crystal & system & theory & remark & excess specific resistance relative to the clean boundary [fΩ m²] & resistance–area product (RA) [fΩ m²] & mean electron reflectivity [%] & Landauer G/A [×10¹⁵ S/m²] \\
\hline
C at the Σ5 (001) twist grain boundary in bcc Mo & interstitial, 1.01 solute atoms per nm² & PBEsol + Landauer transport & the same calculation in r2SCAN missed its lab check on pure metals' clean boundaries; may not be converged & 0.020 & 1.09 & 58.1 & 0.5325 \\
W at a (10-11)[1-210] STGB in hcp Ru & substitutional (Ru replaced), solute loading 2.53 atoms per nm² & LAK + Landauer transport & the same calculation in r2SCAN missed its lab check on pure metals' clean boundaries; may not be converged & 0.083 & 0.371 & 37.6 & 1.016 \\